{"formula": "CuTiPS5", "sg": "P-1", "xc": "r2SCAN+rVV10", "layer spacing in the crystal [Å]": 6.53, "shortest contact between layers [Å]": 3.47}
{"formula": "orthorhombic PtVSe5", "sg": "Cmcm", "xc": "r2SCAN+rVV10", "layer spacing in the crystal [Å]": 6.18, "shortest contact between layers [Å]": 3.69}